DFT results

| formula | symmetry | theory | remark | result |
|---|---|---|---|---|
| TiOsIrGa | #216 | DFT-r2SCAN | - | density 14.68 g/cm³; energy above competing phases -39 meV/atom; cohesive energy 6.42 eV/atom |
| Pt3Ga2Al3Si | #44 | DFT-PBEsol | - | energy of formation -0.73 eV/atom |
| ZrGeO4 | #65 | DFT-r2SCAN | the crystal is unstable | energy given off in reacting with ice 0.27 eV per molecule |
| CsRbSeO4 | #164 | PBEsol, harmonic | - | lowest optical phonon at Γ (negative if imaginary) by PBEsol -30 cm⁻¹; highest phonon at Γ without the LO shift by PBEsol 881 cm⁻¹; lowest phonon among the waves that double the cell (negative if imaginary) by PBEsol -32 cm⁻¹; most imaginary phonon (negative, or 0 if there is none) by PBEsol -32 cm⁻¹; top of the phonon spectrum by PBEsol 913 cm⁻¹ |
| Li2PtP2 | P21/c | DFT-r2SCAN | - | density 5.99 g/cm³; cohesive energy 3.98 eV/atom; states at Fermi level 0.014 per eV per atom |
| Ca8Sb4H2O | #139 | DFT-HSE06 | - | theoretical least direct gap 1.52 eV |
| Y2BiIn3O9 | P63cm | DFT-HSE06 | - | bulk modulus in HSE06 153 GPa; shear modulus in HSE06 62 GPa; Young's modulus in HSE06 163 GPa |
| ThIrAu | #139 | DFT-PBEsol | - | phonon-limited resistivity at 300 K 8.2 μΩ cm |